First-principles data

Calculations on corundum-type Mg4Ta2O9 in P-3c1 with HSE06 yield a computed band gap of 5.98 eV.

With r2SCAN, with independent particles, we obtain for Mn2Ga5 in P4/mbm, no. 127 a film's extinction coefficient k at 365 nm of 2.86 and a film's refractive index n at 365 nm of 3.00.

Calculations on barium monoferrite (BaFe2S4) with r2SCAN yield a density of 3.90 g/cm³, an energy above competing phases of 9 meV/atom and a cohesive energy of 4.47 eV/atom.

Calculations on Sr2SiS4 in P2_1/m, no. 11 with G0W0@r2SCAN (with r2SCAN's spin-orbit coupling added) yield a computed least direct gap by G0W0 with spin-orbit coupling of 5.08 eV and a computed excess of the least direct gap over the band gap by G0W0 with spin-orbit coupling of 0.20 eV.

With r2SCAN, we obtain for a (101)-oriented MgBe2S3 surface in Cc, no. 9 a surface energy of 0.60 J/m2.

Calculations on Sc2HfO5 in Pnma with QSGW with the vertex yield a band gap by QSGW with the vertex of 5.86 eV and a least direct gap by QSGW with the vertex of 5.86 eV.

With r2SCAN, we obtain for ScRh3Ge2 in P63/mmc a phonon-limited resistivity at 300 K along the best direction in r2SCAN, with any correction for spin-orbit coupling of 8.50 μΩ cm.

Calculations on Ca2Co3As4 in P-4m2, no. 115 with r2SCAN+rVV10 yield a net moment of 0.27 μB/atom.